First-principles data

At the r²SCAN+rVV10 level, ordered BaTe0.2S0.8 [No. 12] shows a B/G ratio of 1.74, a longitudinal acoustic velocity of 4.06 km s⁻¹, a S-wave velocity V_S of 2.32 km s⁻¹, a v_m of 2.57 km s⁻¹, a θ_Debye of 235 K and a κ_min of 0.46 W/(m·K).
According to r2SCAN, O6TeZn3 [No. 15] has a B/G ratio of 2.50, a longitudinal acoustic velocity of 5.84 km s⁻¹, a S-wave velocity V_S of 2.98 km s⁻¹, a v_m of 3.34 km s⁻¹, a θ_Debye of 443 K and a κ_min of 1.3 W/(m·K).
At the r²SCAN+rVV10 level, LaMgSb2 [No. 129] (remark: metallic, and in good metals electrons carry most of the heat) shows a B/G ratio of 1.70, a longitudinal acoustic velocity of 4.01 km s⁻¹, a S-wave velocity V_S of 2.30 km s⁻¹, a v_m of 2.56 km s⁻¹, a θ_Debye of 251 K and a κ_min of 0.52 W/(m·K).
According to r²SCAN+U, scheelite-type CrHoO4 has a B/G ratio of 2.53, a longitudinal acoustic velocity of 6.11 km s⁻¹, a S-wave velocity V_S of 3.11 km s⁻¹, a v_m of 3.48 km s⁻¹, a θ_Debye of 459 K and a κ_min of 1.3 W/(m·K).
According to r2SCAN, AsHf2PS2 [No. 44] (remark: metallic, and in good metals electrons carry most of the heat) has a B/G ratio of 1.50, a longitudinal acoustic velocity of 5.33 km s⁻¹, a S-wave velocity V_S of 3.17 km s⁻¹, a v_m of 3.51 km s⁻¹, a θ_Debye of 396 K and a κ_min of 0.94 W/(m·K).
At the r2SCAN level, Pd5Cu2Au5 [C2/m] (remark: metallic, and in good metals electrons carry most of the heat) shows a B/G ratio of 3.89, a longitudinal acoustic velocity of 3.92 km s⁻¹, a S-wave velocity V_S of 1.71 km s⁻¹, a v_m of 1.93 km s⁻¹, a θ_Debye of 231 K and a κ_min of 0.66 W/(m·K).
According to r²SCAN+rVV10, C14H18CoN12O8 [P-1] has a B/G ratio of 2.70, a longitudinal acoustic velocity of 3.69 km s⁻¹, a S-wave velocity V_S of 1.84 km s⁻¹, a v_m of 2.06 km s⁻¹, a θ_Debye of 287 K and a κ_min of 0.90 W/(m·K).
At the r2SCAN level, In3SnSr4 [No. 25] (remark: metallic, and in good metals electrons carry most of the heat) shows a B/G ratio of 1.46, a longitudinal acoustic velocity of 3.54 km s⁻¹, a S-wave velocity V_S of 2.12 km s⁻¹, a v_m of 2.34 km s⁻¹, a θ_Debye of 212 K and a κ_min of 0.40 W/(m·K).
At the r²SCAN+rVV10 level, Co2La6Rh [No. 162] (remark: metallic, and in good metals electrons carry most of the heat) shows a B/G ratio of 3.23, a longitudinal acoustic velocity of 2.17 km s⁻¹, a S-wave velocity V_S of 1.01 km s⁻¹, a v_m of 1.14 km s⁻¹, a θ_Debye of 108 K and a κ_min of 0.24 W/(m·K).
At the r²SCAN+rVV10 level, CrF4O2 [No. 2] shows a B/G ratio of 2.11, a longitudinal acoustic velocity of 3.35 km s⁻¹, a S-wave velocity V_S of 1.81 km s⁻¹, a v_m of 2.02 km s⁻¹, a θ_Debye of 255 K and a κ_min of 0.70 W/(m·K).
According to r2SCAN, LaAgIn2 [Cmcm] (remark: metallic, and in good metals electrons carry most of the heat) has a B/G ratio of 2.07, a longitudinal acoustic velocity of 3.67 km s⁻¹, a S-wave velocity V_S of 1.99 km s⁻¹, a v_m of 2.22 km s⁻¹, a θ_Debye of 226 K and a κ_min of 0.50 W/(m·K).
According to r²SCAN+rVV10, Ag4Se8Sn3 [No. 166] (remark: metallic, and in good metals electrons carry most of the heat) has a B/G ratio of 4.81, a longitudinal acoustic velocity of 3.49 km s⁻¹, a S-wave velocity V_S of 1.41 km s⁻¹, a v_m of 1.60 km s⁻¹, a θ_Debye of 164 K and a κ_min of 0.42 W/(m·K).
At the r2SCAN level, MgSnY2 [No. 123] (remark: metallic, and in good metals electrons carry most of the heat) shows a B/G ratio of 1.84, a longitudinal acoustic velocity of 4.37 km s⁻¹, a S-wave velocity V_S of 2.45 km s⁻¹, a v_m of 2.73 km s⁻¹, a θ_Debye of 273 K and a κ_min of 0.58 W/(m·K).
According to r2SCAN, O21P6Ta2Zn [No. 14] has a B/G ratio of 0.85, a longitudinal acoustic velocity of 5.07 km s⁻¹, a S-wave velocity V_S of 3.43 km s⁻¹, a v_m of 3.74 km s⁻¹, a θ_Debye of 471 K and a κ_min of 1.2 W/(m·K).
According to r2SCAN, AuBiMg2 [No. 123] (remark: metallic, and in good metals electrons carry most of the heat) has a B/G ratio of 5.06, a longitudinal acoustic velocity of 2.99 km s⁻¹, a S-wave velocity V_S of 1.18 km s⁻¹, a v_m of 1.34 km s⁻¹, a θ_Debye of 142 K and a κ_min of 0.38 W/(m·K).
According to r²SCAN+rVV10, AuBi5Ca8 [No. 82] has a B/G ratio of 1.87, a longitudinal acoustic velocity of 3.30 km s⁻¹, a S-wave velocity V_S of 1.85 km s⁻¹, a v_m of 2.06 km s⁻¹, a θ_Debye of 195 K and a κ_min of 0.39 W/(m·K).